Q: What does r²SCAN give for rhombohedral FeZrN$_{2}$ [R$\bar{3}$m]?
A: The formation enthalpy is -1.0 eV atom⁻¹.